First-principles data

compound, space group, method, B0 [GPa]
Mg3CdZn2S6, P3m1, PET-MAD-S 1.6+D3(BJ) (machine-learned potential), 65
VCo3Ga2, P4/mmm, SOGGA, 221
Al2Li2SSe3, No. 5, DFT (PBEsol), 41
GaAuTi, No. 216, DFT (PBEsol), 134